Compound & System & Method & Result \\
\hline
atomic Cl on the stepped Mo(321) surface & lowest-energy site at a coverage of 1.8 Cl/nm² & rev-vdW-DF2 & vertical offset of Cl above the highest atoms of the clean substrate 2.07 angstrom; nearest-neighbor Cl–Mo distance 2.45 angstrom; net charge on chlorine (Bader partitioning) -0.58 e \\
one Cl atom filling a single Si vacancy 0.3 Å beneath the Ni/Si-terminated (111) facet of NiSi & shortest axis b, longest axis c, chlorine relaxes out of the lattice site & rev-vdW-DF2 & vertical offset of Cl above the highest atoms of the clean substrate 0.92 angstrom; Cl displacement from the ideal lattice site 1.35 angstrom; nearest-neighbor Cl–Ni distance 2.23 angstrom; net charge on chlorine (Bader partitioning) -0.49 e; largest atomic displacement in the host lattice 0.18 angstrom \\